Computed values

With r2SCAN ΔSCF on r2SCAN+rVV10 geometries, we obtain for a C atom (bonded to 3 H and Si; one of 3 alike) of intact adsorbed SiMe3(NMe2) on pristine surface of amorphous InGaZnO₄ (areal coverage of 0.86 per square nanometer) (remark: not checked against measurements; one small patch, and a learned potential made the glass) a binding-energy offset of the C 1s XPS peak from that of C bonded to 3 H and one Si in gas-phase N-(trimethylsilyl)dimethylamine of 0.32 eV, a C 1s core-level shift in the initial-state approximation, referenced to C bonded to 3 H and Si in gaseous Me3SiNMe2 of 1.34 eV and a final-state component of the C 1s CLS vs C bonded to 3 H and Si in Me3SiNMe2(g) of -1.02 eV.
Calculations on CH₃CC(ads) → CH₂CC(ads) + H(ads) on ε-TaN(101̄1) (N termination) with rev-vdW-DF2 (remark: not checked against measurements) yield a surface reaction energy ΔE, each adsorbate in its own cell of -0.78 eV.
With r2SCAN+rVV10, we obtain for the etch step (*O)2SiF2 + CH3F(g) → (*O)SiF3 + *OCH3 (CH3F breaking the Si-O back bond; once the site has reacted with 1 HF) on a-SiO₂ (4.1 OH/nm²) (at the silicon atom that originally has 1.57 and 1.58 Å Si-F bonds and 1.60 and 1.61 Å Si-O bonds, losing the 1.61 Å bond, 1.45 nm² per cell) (remark: this method missed its lab check on barriers; one patch of a glass that a learned potential made; one site of one small amorphous model; the surface is metastable, as it has a lower form) an Ea (from the adsorbed state) of 2.30 eV, a TS energy relative to isolated reactants of 1.89 eV, an Ea,rev of 2.38 eV and an overall activation energy (maximum energy increase from any state to any subsequent state) of 2.30 eV.
Calculations on the reaction Al(N(CH3)2)2(MeCp)* → Al(N(CH3)2)2* + (MeCp)* on Al/Sc-terminated Al3Sc(111) with r2SCAN+rVV10//rev-vdW-DF2 (remark: this method puts whole depositions too far uphill) yield a surface reaction energy ΔE, each adsorbate in its own cell of -0.80 eV.
With r2SCAN molecular dynamics, we obtain for the recoil ejection of Cu from the surface of clean Cu(100) (Cu PKA (outermost, 8 Cu–Cu bonds to the surface), E_PKA = 5.133 eV at 0° to the outward normal, 1.01 nm² cell, 0 K, 1 trajectory) (remark: may be off, as the trajectory didn't conserve energy well) a vertical rise Δz of Cu at 139.58 fs of 3.58 angstrom and a vertical rise Δz of Cu at 175.45 fs of 4.07 angstrom.
With HISS + transition-state theory with a kT/h prefactor, we obtain for oxygen vacancy (V_O) close to the interface between amorphous HfO₂ and amorphous In₂O₃ (2.0 Å into the amorphous HfO2 from interface 1, total charge 0, reaction: the O vacancy + H2 → 2 H on its cations) (remark: one path at one site in one model; the H2 is bound to the site; more than one step, with one saddle converged; not checked against measurements) a base-10 logarithm of the reverse rate constant (s⁻¹) including zero-point energy at 125 °C of -5.0 and a base-10 logarithm of the reverse rate constant (s⁻¹) including zero-point energy at 400 °C of 2.6.
With r2SCAN+rVV10, we obtain for one Ta atom on suspended single-layer 1T-PtSe₂ with a closest-spaced pair of V_Se, one per face (at the transition state for crossing the sheet) an energy penalty for distorting the sheet of 3.28 eV.
Calculations on B at the Σ13 (510)[001] symmetric tilt grain boundary in bcc Mo (one solute atom per 0.76 nm²) with RPBE (remark: the same calculation in r2SCAN missed its lab check) yield an impurity segregation energy at the preferred site with respect to an interstitial position in bulk Mo (negative = exothermic) of -3.63 eV.
With transition-state theory on optB88-vdW//r2SCAN+rVV10, we obtain for the reaction [C2H5S]* + HfCl4 → Cl* + [C2H5S]HfCl3 at a full inhibitor layer of ethanethiol (bound by EtSH + OH* → C2H5S* + H2O; 3.3 per nm²), less one molecule per cell, on amorphous HfO2 with 6.7 OH per nm² (1.19 nm² cell, gas at 10 Pa) (remark: not checked against measurements; from a constrained structure, not a true saddle; one patch of a glass that a learned potential made; the true top may be higher; with estimated vibrations) an Arrhenius activation energy of the reaction from the adsorbed state at 250 °C of 1.06 eV, a log10 k_fwd (k_fwd in s⁻¹, adsorbed reactant) at 250 °C of 2.9 and a log10 of the reactive sticking coefficient at 250 °C of -0.2.
Calculations on an O atom (bonded to 4 In; 2.87 Å from the defect) at interstitial H (charge -1; as H on metal; nearest metals In at 1.8 Å, In at 2.1 Å, Ga at 2.9 Å, In at 3.6 Å and In at 3.7 Å) in a-InGaZnO (In:Ga:Zn = 10:1:1) with LAK on r2SCAN geometries (remark: such values missed their lab check; a learned potential made the glass; usually not the lowest form at this charge; the sign means little, as η is near 1) yield a ¹⁷O quadrupolar coupling constant C_Q of 2.09 MHz.
With ωB97M-V//ωB97X-D3(BJ), we obtain for gaseous GaF2 a ground-state spin multiplicity (2S+1) of 2.
With PBEsol ΔSCF on HSE06 geometries, we obtain for an O atom (bonded to 2 Si at 1.59 to 1.66 Å with an angle of 150°; 3.3 Å from the defect's centre; 1.0 Å into the amorphous SiO2 from the Si/SiO2 interface at the channel's upper face) at a Si dangling bond (backed by three Si) (charge -1; 0.3 Å into the Si from the Si/SiO2 interface at the channel's upper face) in a stack of aluminum-doped HfO₂/SiO₂ on (001) silicon (remark: atoms' shifts narrowly missed their lab check; one small model of the interface) an O 1s binding energy shift with respect to the same atom without the defect of -0.44 eV, an initial-state O 1s binding energy shift relative to the same atom in the defect-free structure of -0.41 eV and a final-state component of the O 1s CLS vs. the same atom in the defect-free cell of -0.03 eV.
Calculations on dissociation of adsorbed WOI₂ into WI₂* and O* on Si-terminated t-WSi₂(112) (tetragonal) with rev-vdW-DF2 (remark: this method missed its lab check; the surface itself rearranges; the saddle has no imaginary mode on a rigid slab; the barrier may be too low, as DFT didn't follow the whole path) yield a reaction barrier measured from the adsorbed reactant of 0.56 eV.
Calculations on the complexation equilibrium [Zn(H₂O)₆]²⁺ + I⁻ ⇌ [ZnI(H₂O)₅]⁺ + H₂O in water with ωB97M-V/SMD//B3LYP-D4 with no outer waters (remark: this method missed its lab check; the method's mean absolute error on like measurements is 8.1 log units) yield a log stability constant (log₁₀ K) at 25 °C of 3.3 and a standard-state reaction Gibbs free energy (25 °C) of -18.9 kJ mol⁻¹.
Calculations on interstitial F in alpha-Al2O3 (R-3c) (charge -1, no free-carrier scattering, averaged over directions) with r2SCAN + T-matrix and Boltzmann transport (remark: this method missed its lab check on dopants that give free carriers; the defect's scattering is probably a little low) yield a number density of defects degrading the 300 K lattice thermal conductivity by 10% of 5e+19 per cm³ and a number density of defects degrading the 300 K lattice thermal conductivity by 50% of 9.7e+20 per cm³.
With scalar-relativistic r2SCAN, we obtain for an isolated O⁰–Ga⁰ atom pair (lowest unrestricted SCF solution located) a Nα − Nβ at R = 0.9 Å of 1, a Nα − Nβ at R = 1 Å of 1, a Nα − Nβ at R = 1.1 Å of 1, a Nα − Nβ at R = 1.2 Å of 1, a Nα − Nβ at R = 1.3 Å of 1 and a Nα − Nβ at R = 1.4 Å of 1.